Simulation summary

Task: estimate the HSE06 result for Ru interstitial inside the layer of free-standing monolayer 2H-MoS2 (remark: the same atoms are lower as another defect; not checked against measurements).
Answer: binding energy of the free neutral atom to the sheet (positive if bound) 0.57 eV